Calculated properties

When a doped Si layer (d = 20 nm, N_P = 4×10²⁰ cm⁻³) on a substrate with N_In = 1×10¹⁸ cm⁻³ after t = 0.06 s at T = 1200 °C is calculated with our DFT code (PBEsol), the drive-in is 17.6 nm, the sheet resistance Rs is 200 Ω/sq, the abruptness at the junction is 1.93 nm/decade and the active surface doping concentration is 32.5 10¹⁹ cm⁻³.
When 50 nm Si layer doped with 4×10²⁰ cm⁻³ P on a substrate doped with 1×10¹⁷ cm⁻³ B after annealing at 1250 °C for 0.0085 s is calculated with VASP (r2SCAN) with the Fermi model, the drive-in is 23.5 nm, the sheet resistance Rs is 90.6 Ω/sq, the abruptness at the junction is 1.87 nm/decade and the active surface doping concentration is 30.5 10¹⁹ cm⁻³.